DFT results

gas-phase dissociative ionization e⁻ + Co(CO)(NO)(CNMe) → Co(NO)(CNMe)⁺ + CO + 2 e⁻, CNMe: methyl isocyanide by r2SCAN-D4//ωB97X-D3(BJ) (remark: not checked against measurements; a ground state's spin is unsure) → thermochemical threshold energy at 0 K 8.39 eV
reaction Al(C2H5)2(dmap)* → Al(C2H5)(dmap)* + C2H5* on Al-terminated θ-CuAl2(001), dmap: 1-dimethylamino-2-propoxide by r2SCAN+rVV10//rev-vdW-DF2 (remark: the same calculation in rev-vdW-DF2 missed its lab check; the barrier may be far too high, as the path may not begin at the reactant's lowest pose) → activation barrier from the adsorbed reactant 1.10 eV, energy of the transition state relative to the gas-phase reactant -0.83 eV
HfAl (Cmcm), jump of one host Hf atom into a neighboring Hf vacancy, 3.25 Å jump with fractional vector 1, 0, 0 by PBEsol + a wind-force scattering model (remark: the same calculation in r2SCAN missed its lab check; its sign is often wrong in transition metals) → electron-wind coefficient K, the wind's effective charge times the resistivity (negative if pushed along the electron flow) (current along the jump) 98 μΩ cm
PdAsS (No. 198), r2SCAN-relaxed structure by r²SCAN → mean Fermi velocity 3.71 ×10⁵ m/s
cubic ZrN by TASK (remark: not checked against measurements) → Fermi surface area summed over both spins 45.7 Å⁻², mean Fermi velocity 11.4 ×10⁵ m/s, density of states at the Fermi level 0.308 states/(eV atom)
gas-phase reaction MoOCl4 → MoCl4 + O by a collision-limit estimate on PBE0-D3(BJ) (remark: not checked against measurements) → log10 of an upper bound on the high-pressure rate constant in s⁻¹ (200 °C) -30.1, log10 of an upper bound on the high-pressure rate constant in s⁻¹ (300 °C) -21.8, log10 of an upper bound on the high-pressure rate constant in s⁻¹ (400 °C) -16.0
gaseous In(iPrCp) by ωB97M-V//PBE0-D3(BJ) → ground-state spin multiplicity 1
amorphous In-Ga oxide (In:Ga = 3:1), O atom (bonded to 3 In and 1 Ga; 2.91 Å from the defect) (the higher in coupling of 2 such) at an O vacancy holding one H (charge +1; as H on metal; the missing O was bonded to 3 In and 1 Ga; nearest metals In at 2.0 Å, In at 2.2 Å, In at 2.3 Å, Ga at 2.9 Å and In at 3.7 Å) by HSE06 on r2SCAN geometries (remark: such values missed their lab check; a learned potential made the glass; the sign means little, as η is near 1) → quadrupole coupling C_Q of ¹⁷O 2.92 MHz
atomic P on the Ru(0001) surface, 1.7 P atoms/nm², most stable site by RPBE on rescaled rev-vdW-DF2 geometries (remark: the same calculation in rev-vdW-DF2 missed its lab check on pure metals) → adsorption energy (P taken from gaseous PH3 minus 3/2 H2, negative if exothermic) -1.79 eV
gaseous SiH(OEt)3⁺, doublet, cation of: triethoxysilane by ωB97X-D3(BJ) → zero-point energy 6.042 eV
nitrogen-doped 4H-SiC (P6_3mc) containing 1.3×10²¹ cm⁻³ of substitutional N_C (2.78% of that sublattice), charge-neutral periodic doping, hexagonal site bonded to 4 silicon atoms, cell fixed to the undoped r2SCAN lattice, dopant site symmetry 3m, no spin-orbit interaction by r²SCAN (remark: not checked against measurements; another form is close in energy, and other methods may prefer it) → dopant scattering potential for electrons (rms matrix element times cell volume, between states 0.79 Å⁻¹ apart and 0.40 eV from the band edge) 15 eV Å³
exit-channel complex of the gas-phase MoCl5 + Zn(C2H5)2 → Mo(C2H5)Cl4 + Zn(C2H5)Cl ligand exchange, multiplicity = 2 by ωB97X-D3(BJ) → Cl-Zn Mayer bond order (shorter additional bond between the two reactants) 0.41, Cl-Zn distance (longer additional bond between the two reactants) 2.56 Å, Cl-Zn Mayer bond order (longer additional bond between the two reactants) 0.24, total Hirshfeld charge on the first reactant's atoms -0.28 e, net spin population on the first reactant's atoms 1.00
Al-doped ZnO (P63mc, 2.08% of Zn sites substituted, 8.8×10²⁰ cm⁻³), periodic neutral impurities, r2SCAN lattice of the undoped host, spin-orbit coupling neglected by r²SCAN (remark: not checked against measurements) → shift of the valence band edge on doping (aligned at the host's cores) -0.035 eV, spectral weight kept by the valence band edge 92 %, share of the valence band edge on Al 0.0 %, shift of the conduction band edge on doping (aligned at the host's cores) -0.037 eV, spectral weight kept by the conduction band edge 100 %, share of the conduction band edge on Al 0.7 %
a Ga dangling bond (backed by three N) with added H near the interface of SiO2 on the polar faces of Al0.25Ga0.75N, 0.5 Å into the Al0.25Ga0.75N from interface 1, the metal face, (0001), of Al0.25Ga0.75N against SiO2 by HSE (remark: one site in one model; a metastable level; a lower structure may be missing; a nearby site is lower; a lower state of another sort isn't counted; this method missed its lab check) → transition level above valence band of Al0.25Ga0.75N (+1/0) 0.88 eV
wet-etch step in which aqueous H3PO4 breaks the Si-O bond of SiH(OH)2-OSiH3 (a cluster representing HSQ), 3 extra explicit H2O, [etchant] = 1 M, associative pathway by ωB97M-V/SMD//B3LYP-D4 (remark: this method missed its lab check; the change with temperature is unreliable) → Gibbs energy barrier at 80 °C (largest rise from the reactants or any minimum reached first) 83.1 kJ/mol, log10 of the Eyring rate per bond in s⁻¹ (80 °C, 1 mol/L of etchant) 0.6, Gibbs energy barrier at 160 °C (largest rise from the reactants or any minimum reached first) 100.3 kJ/mol, log10 of the Eyring rate per bond in s⁻¹ (160 °C, 1 mol/L of etchant) 0.9
perovskite SrHfO3 with 2 Y substituting for Sr and 1 Sr vacancy per 8 formula units, minimum-energy configuration among those sampled, fully optimized, Pm symmetry, a ≤ b ≤ c in pseudocubic notation, monodomain, clamped-cell response at 0 K by DFT-LDA (remark: not checked against measurements) → permittivity between fields of ±1 MV/cm (along a) 26.0, polarization induced by 1 MV/cm (along a, in the stiffer sense) 2.19 μC/cm², energy density stored at 1 MV/cm (along a, in the stiffer sense) 1.09 J/cm³, polarization induced by 1 MV/cm (along a, in the softer sense) 2.22 μC/cm², energy density stored at 1 MV/cm (along a, in the softer sense) 1.12 J/cm³
SiH2I2 adsorbed on Si-terminated IrSi(011) (axes b < a < c) by rev-vdW-DF2 (remark: some starts fell apart, so it may be short-lived) → zero-point energy change on adsorption -0.02 eV, net Bader charge on the adsorbate 0.09 e, work function change on adsorption (one adsorbate per 1.57 nm²) -0.41 eV, highest harmonic wavenumber of the adsorbate 2163 cm-1
Si3Ge (P-4m2) doped with antimony to 3.8×10²⁰ cm⁻³ (3.12% of the germanium sites), chemically ordered alloy, periodic neutral impurities, r2SCAN lattice of the undoped host, spin-orbit coupling neglected by LAK on r2SCAN geometries (remark: the same calculation in HSE06 missed its lab check; the sampled k-points may miss some valleys) → optical effective mass (undoped host with as many electrons in jellium) 0.440 m_e, unscreened plasma energy (undoped host with as many electrons in jellium) 1.09 eV
O-covered W(110) at a coverage of 7.1 O atoms/nm², starting from the clean surface, reaction H2O(g) → O(surface) + H2(g), 0.85 nm² slab cell by RPBE//r2SCAN+rVV10 (remark: r2SCAN+rVV10 missed its lab check) → mean reaction energy (from zero up to this coverage) -1.46 eV
adsorbate-free CoSi2(111) cut to expose an intact Si-Co-Si sandwich layer, surface Si atom (bonded to 3 Co and Si, and to N of the adsorbate; 0.1 Å above the adsorbate-free surface's top heavy atom) beside reacted SiH2(NHtBu)2 (split into C8H21N2Si (on Co and Si) and H (on Co and Si)), at a coverage of 0.91/nm² by RPBE ΔSCF on r2SCAN+rVV10 geometries (remark: its lab check passed, but had no case like this; other products may be lower) → core-level Si 2p3/2 binding energy (from the Fermi level, calibrated to one measured line) 99.61 eV, core-level Si 2p3/2 binding-energy shift (relative to the substrate's own line) 0.11 eV
EtSH adsorbed on hydroxylated monoclinic HfO2(-111), with 2.3 terminal OH, 2.3 bridging OH and 2.3 H2O per nm², 0.76 intact molecules per nm² by r2SCAN+rVV10 (remark: not checked against measurements) → adsorption energy (negative if bound) -0.97 eV
V_O in a-In-Ga-O (In:Ga = 2:1), 180-atom model no. 6, EF = E_CBM, chemical potential from ½O2 by HSE06 (relaxed in HSE06) (remark: a learned potential made the glass; not checked against measurements; corrected for the glass's own relaxation) → lowest formation energy plus long-range migration barrier (charge +2) 3.07 eV
an extra Mo atom in organosilicate glass (SiCOH) with one methyl group to each Si, charge +1, mean over cells by PBEsol on r2SCAN geometries (remark: not checked against measurements; the glass is a bond-switching model; a saddle is unconfirmed) → barrier to migrate 10 Å from its lowest site 1.33 eV
gas-phase dissociative electron attachment e⁻ + Sn(OH)(OiPr) → Sn(OH)⁻ + OiPr by B2GP-PLYP-D3(BJ)//ωB97X-D3(BJ) (remark: not checked against measurements) → thermochemical threshold energy at 0 K 2.89 eV